With revPBE, we obtain for Ir2GeSi2 in I4/mmm (+1.5% biaxial strain in the (001) plane) an average DOS within approximately ±0.2 eV of the Fermi level of 0.429 states/eV per atom.